DFT results

Compound & Symmetry & Theory & Remark & Electron affinity χ at the G_0W_0 level [eV] & E$_{vac}$ − E$_{VBM}$ (G0W0, lowest-energy surface) [eV] \\
\hline
Sr$_6$ScAl(BO$_3$)$_6$ (11$\bar{2}$0) & R$\bar{3}$ & G0W0@r2SCAN, with the vacuum from r2SCAN & about 2.2 eV more on a face of like energy & -2.12 & 6.07 \\